trigonal barium magnesium tantalate (Ba3MgTa2O9) in P-3m1, at 6 GPa by DFT-PBEsol -> computed Eg (direct) 3.495 eV